CdSiBr6 in R-3, no. 148 by DFT-PBEsol => hole effective mass (harmonic mean over directions) 1.079 mₑ, modulus of rigidity (Hill average) 14.23 GPa, modulus of elasticity (Hill average) 36.39 GPa, elastic stiffness coefficient c11 40.85 GPa, elastic stiffness coefficient c12 13.67 GPa